DFT results

Crystal; Symmetry; System; Theory; Remark; Result
C₆H₁₂N₂PdS₄; P1̄; -; r²SCAN+rVV10; -; conduction-band effective mass 4.71 m0
Ca₂Sc₃S₆; C2/m; -; MACE-MPA-0 (machine-learned potential); without LO-TO splitting; maximum zone-center phonon frequency (no LO-TO splitting) 293 1/cm
ZrTaPt8; Cmmm; -; r²SCAN; -; atomic volume 16 A^3/atom
Mn₄Pd₈MgGaBi₂; C2/m; -; HSE06; -; ΔEf -0.7 eV/atom
Mn₄PAs₃; Pm; ε_[001] = +1.2%, uniaxial; PBEsol; -; "lattice constant a 5.322 Å; b-axis lattice constant 3.282 Å; lattice parameter c 5.995 Å; density 7.542 g cm⁻³; average nearest-neighbour interatomic distance 2.310 Å; minimum first-shell distance around P 2.240 Å"
AlSeCl; Pmmn; -; LDA; -; theoretical direct gap Eg,dir 1.374 eV
Hf₂Ir₂CoNiAl₂; P4̄m2; ε_[100] = -2%, uniaxial; r²SCAN; -; "density of states N(E) averaged over approximately EF ± 0.2 eV 0.409 states/eV per atom; near-EF spin polarization 33.23 %; largest single-site spin moment (m_max) 1.402 μB; elastic strain energy 3.680 meV atom⁻¹; σ_uniaxial (tensile > 0) -4.153 GPa"
MgHg₂Te₃; Imm2; -; r²SCAN; -; "S-wave velocity of the polycrystalline material 1.461 km/s; Debye temperature ΘD from the average sound velocity 149.5 K"